DFT results

[r²SCAN] symmetric Σ7 (321)[1̄11] tilt grain boundary in RuAl (CsCl structure) decorated with Cu on Al sites, 3.0 solute atoms per nm²: shortest Cu-Ru distance = 2.50 Å, shortest Cu-Al distance = 2.59 Å, Bader charge of the Cu solute = -0.11 e, expansion normal to the boundary, relative to the clean one = -0.08 Å